(100)-oriented HfF₄ surface, reaction Hf* + 4 F* + 3 Hdmae(g) → Hf vacancy + HfF(dmae)3(g) + 3 HF(g) (dmae = 2-dimethylaminoethoxide) at a top Hf atom (originally bonded to 6 F), surface area of 1.52 nm² per cell by rev-vdW-DF2//r2SCAN+rVV10 (remark: r2SCAN+rVV10 missed its lab check on which materials etch) => net reaction energy per atom removed 2.77 eV
amorphous HfOF2, reaction Hf* + 4 F* + Hacac(g) → Hf vacancy + HfF3(acac)(g) + HF(g) at a top Hf atom (originally bonded to 6 F), 1.39 nm² cell by RPBE//r2SCAN+rVV10 (remark: r2SCAN+rVV10 missed its lab check on which materials etch; one site of one small amorphous model) => net reaction energy per atom removed 0.81 eV
(111)-oriented SrF₂ surface, reaction Sr* + 2 F* + 2 HBr(g) → Sr vacancy + SrBr2(g) + 2 HF(g) at a top Sr atom (originally bonded to 7 F), surface area of 1.29 nm² per cell by rev-vdW-DF2//r2SCAN+rVV10 (remark: r2SCAN+rVV10 missed its lab check on which materials etch) => net reaction energy per atom removed 5.66 eV
ScF₃(100) at its fivefold site, reaction Sc* + 3 F* + 3 Ga(NMe2)3(g) → Sc vacancy + Sc(NMe2)3(g) + 3 GaF(NMe2)2(g) at a top Sc atom (originally bonded to 5 F), surface area of 1.62 nm² per cell by HSE06-D3(BJ)//r2SCAN+rVV10 (remark: r2SCAN+rVV10 missed its lab check on which materials etch; includes a rearrangement of the surface; the vacancy's form may be peculiar to r2SCAN+rVV10) => net reaction energy per atom removed 7.70 eV
Cu₂O (111) surface, no adsorbates, reaction Cu* + HCl(g) + 2 CO(g) → Cu vacancy holding 1 H + CuCl(CO)2(g) at a top Cu atom (originally bonded to 1 O), surface area of 1.24 nm² per cell by HSE06-D3(BJ)//r2SCAN+rVV10 (remark: not checked against measurements; its electronic state is in doubt) => net reaction energy per atom removed 0.12 eV
six-coordinate site of α-AlF₃(01-12), reaction Al* + 3 F* + 2 H2O(g) → Al vacancy + AlF(OH)2(g) + 2 HF(g) at a top Al atom (originally bonded to 6 F), surface area of 1.92 nm² per cell by RPBE//r2SCAN+rVV10 (remark: r2SCAN+rVV10 missed its lab check on which materials etch) => net reaction energy per atom removed 4.27 eV
amorphous-state ZrF₄, reaction Zr* + 4 F* + 4 SiH4(g) → Zr vacancy + ZrH4(g) + 4 SiH3F(g) at a top Zr atom (originally bonded to 6 F), surface area of 1.39 nm² per cell by r2SCAN+rVV10 (remark: this method missed its lab check on which materials etch; one site of one small amorphous model) => net reaction energy per atom removed 8.03 eV
bare m-ZrO₂(-111) surface, reaction Zr* + 4 iPrOH(g) → Zr vacancy holding 4 H + Zr(OiPr)4(g) at a top Zr atom (originally bonded to 6 O), surface area of 1.33 nm² per cell by rev-vdW-DF2//r2SCAN+rVV10 (remark: r2SCAN+rVV10 missed its lab check on which materials etch; the last uptake includes an O atom's return to its site) => net reaction energy per atom removed -0.71 eV
LaCl₃ bulk (P63/m), etch reaction LaCl3(s) + HNMe2(g) → LaCl2(NMe2)(g) + HCl(g) by HSE06-D3(BJ)//r2SCAN+rVV10 (remark: only r2SCAN+rVV10 has a lab check's verdict) => net reaction energy per atom removed 4.90 eV
MnCl₂ bulk (R-3m), etch reaction MnCl2(s) + PEt3(g) → MnCl2(PEt3)(g) by HSE06-D3(BJ)//r2SCAN+rVV10 (remark: only r2SCAN+rVV10 has a lab check's verdict) => net reaction energy per atom removed 1.10 eV
bare (111) facet of bixbyite-structured Y₂O₃, reaction Y* + 3 Hdmae(g) → Y vacancy holding 3 H + Y(dmae)3(g) (dmae = 2-dimethylaminoethoxide) at a top Y atom (originally bonded to 5 O), surface area of 1.94 nm² per cell by RPBE//r2SCAN+rVV10 (remark: r2SCAN+rVV10 missed its lab check on which materials etch) => net reaction energy per atom removed 0.29 eV
amorphous-state GaF₃, reaction Ga* + 3 F* + C2H6(g) → Ga vacancy + GaF2(C2H5)(g) + HF(g) at a top Ga atom (originally bonded to 5 F), surface area of 1.39 nm² per cell by HSE06-D3(BJ)//r2SCAN+rVV10 (remark: r2SCAN+rVV10 missed its lab check on which materials etch; one site of one small amorphous model) => net reaction energy per atom removed 3.28 eV
CoCl2(10-14) with one added CoCl2 unit, reaction Co* + 2 Cl* + 2 HNMe2(g) → Co(NMe2)2(g) + 2 HCl(g) at the added Co atom (originally bonded to 4 Cl), 1.49 nm² cell by rev-vdW-DF2//r2SCAN+rVV10 (remark: r2SCAN+rVV10 missed its lab check on which materials etch; its electronic state is in doubt) => net reaction energy per atom removed 2.92 eV
(110)-oriented ZnF₂ surface, reaction Zn* + 2 F* + 2 NMe3(g) → Zn vacancy + ZnF2(NMe3)2(g) at a top Zn atom (originally bonded to 5 F), surface area of 1.65 nm² per cell by rev-vdW-DF2//r2SCAN+rVV10 (remark: not checked against measurements) => net reaction energy per atom removed 1.25 eV